crystal  symmetry  theory  result
La2NiGa  P21/m  r2SCAN meta-GGA  number of electrons in occupied 4s states per Ga atom 1.2; DOS-weighted average of E − E_F over occupied Ga 4s states -6.35 eV; number of electrons in occupied 4p states per Ga atom 2.3; DOS-weighted average of E − E_F over occupied Ga 4p states -1.76 eV
BiYTe3  #11  r2SCAN+rVV10  number of electrons in occupied 5p states per Te atom 4.5; barycentre of the filled part of the Te 5p band referenced to the valence band edge E_v -1.82 eV
Cr3GeN  #115  r2SCAN meta-GGA  number of electrons in occupied 2p states per N atom 4.3; DOS-weighted average of E − E_F over occupied N 2p states -5.86 eV
Ga3CuY3Ge2  #189  r2SCAN meta-GGA  number of electrons in occupied 4d states per Y atom 2.2; DOS-weighted average of E − E_F over occupied Y 4d states -2.68 eV; number of electrons in occupied 3d states per Cu atom 9.7; DOS-weighted average of E − E_F over occupied Cu 3d states -3.74 eV; number of electrons in occupied 4s states per Ga atom 1.1; DOS-weighted average of E − E_F over occupied Ga 4s states -6.61 eV
ErV2Al20  Fd-3m  r2SCAN meta-GGA  number of electrons in occupied 5d states per Er atom 2.5; DOS-weighted average of E − E_F over occupied Er 5d states -3.15 eV; number of electrons in occupied 3d states per V atom 4.3; DOS-weighted average of E − E_F over occupied V 3d states -2.14 eV; number of electrons in occupied 3p states per Al atom 2.1; DOS-weighted average of E − E_F over occupied Al 3p states -4.37 eV
Ba8GeN2  #12  r2SCAN+rVV10  number of electrons in occupied 5p states per Ba atom 6.0; DOS-weighted average of E − E_F over occupied Ba 5p states -14.11 eV; number of electrons in occupied 4s states per Ge atom 1.8; DOS-weighted average of E − E_F over occupied Ge 4s states -7.20 eV; number of electrons in occupied 4p states per Ge atom 4.0; DOS-weighted average of E − E_F over occupied Ge 4p states -0.86 eV
PdIrMg4La2  #38  r2SCAN meta-GGA  number of electrons in occupied 5d states per La atom 2.6; DOS-weighted average of E − E_F over occupied La 5d states -1.95 eV; number of electrons in occupied 4f states per La atom 0.2; DOS-weighted average of E − E_F over occupied La 4f states -1.52 eV; number of electrons in occupied 5d states per Ir atom 8.5; DOS-weighted average of E − E_F over occupied Ir 5d states -2.30 eV
C4H3CuI2N2  #19  r2SCAN+rVV10  number of electrons in occupied 1s states per H atom 0.6; barycentre of the filled part of the H 1s band referenced to the valence band edge E_v -7.47 eV; number of electrons in occupied 5p states per I atom 5.2; barycentre of the filled part of the I 5p band referenced to the valence band edge E_v -3.07 eV
Au2KSbS4  #23  r2SCAN+rVV10  number of electrons in occupied 3p states per K atom 6.0; barycentre of the filled part of the K 3p band referenced to the valence band edge E_v -13.55 eV; number of electrons in occupied 5d states per Au atom 9.6; barycentre of the filled part of the Au 5d band referenced to the valence band edge E_v -3.25 eV; number of electrons in occupied 5s states per Sb atom 1.4; barycentre of the filled part of the Sb 5s band referenced to the valence band edge E_v -11.21 eV
Zn2AgLa2  #12  r2SCAN meta-GGA  number of electrons in occupied 3d states per Zn atom 9.9; DOS-weighted average of E − E_F over occupied Zn 3d states -7.31 eV
CsAuBr6  P-1  r2SCAN+rVV10  number of electrons in occupied 5p states per Cs atom 6.0; barycentre of the filled part of the Cs 5p band referenced to the valence band edge E_v -6.79 eV; number of electrons in occupied 5d states per Au atom 9.2; barycentre of the filled part of the Au 5d band referenced to the valence band edge E_v -3.81 eV; number of electrons in occupied 4p states per Br atom 5.3; barycentre of the filled part of the Br 4p band referenced to the valence band edge E_v -1.73 eV
Sn2Hf6B  #189  r2SCAN meta-GGA  number of electrons in occupied 5d states per Hf atom 3.0; DOS-weighted average of E − E_F over occupied Hf 5d states -1.71 eV; number of electrons in occupied 2p states per B atom 2.6; DOS-weighted average of E − E_F over occupied B 2p states -2.55 eV; number of electrons in occupied 5s states per Sn atom 1.2; DOS-weighted average of E − E_F over occupied Sn 5s states -8.09 eV
Fe12CrGe3  #221  r2SCAN meta-GGA  number of electrons in occupied 3d states per Cr atom 5.0; DOS-weighted average of E − E_F over occupied Cr 3d states -3.25 eV; number of electrons in occupied 3d states per Fe atom 6.8; DOS-weighted average of E − E_F over occupied Fe 3d states -2.70 eV; number of electrons in occupied 4s states per Ge atom 1.4; DOS-weighted average of E − E_F over occupied Ge 4s states -10.17 eV
Ba5Sb3F  #140  r2SCAN+rVV10  number of electrons in occupied 5p states per Ba atom 6.0; barycentre of the filled part of the Ba 5p band referenced to the valence band edge E_v -13.77 eV; number of electrons in occupied 5s states per Sb atom 1.8; barycentre of the filled part of the Sb 5s band referenced to the valence band edge E_v -8.01 eV; number of electrons in occupied 5p states per Sb atom 4.8; barycentre of the filled part of the Sb 5p band referenced to the valence band edge E_v -1.20 eV
La6CoIr2Au  R3  r2SCAN meta-GGA  number of electrons in occupied 5d states per Ir atom 8.0; DOS-weighted average of E − E_F over occupied Ir 5d states -2.74 eV; number of electrons in occupied 5d states per Au atom 9.5; DOS-weighted average of E − E_F over occupied Au 5d states -5.24 eV
Pd3TiLa2Ge4  #115  r2SCAN meta-GGA  number of electrons in occupied 5d states per La atom 2.1; DOS-weighted average of E − E_F over occupied La 5d states -2.50 eV; number of electrons in occupied 4f states per La atom 0.2; DOS-weighted average of E − E_F over occupied La 4f states -1.66 eV; number of electrons in occupied 3d states per Ti atom 2.8; DOS-weighted average of E − E_F over occupied Ti 3d states -1.44 eV